Simulation summary

compound, system, method, new Si-Ge bond length in the product [Å], new Cl-Ge bond length in the product [Å]
"hydrogen-passivated (2×1) reconstruction of the germanium (001) surface, outside the reaction site", "reaction Si2Cl6(g) → Si2Cl5* + Cl* (dissociative adsorption) at the two atoms of one dimer (bare Ge and bare Ge), surface supercell of 2.56 nm²", r2SCAN+rVV10, 2.39, 2.19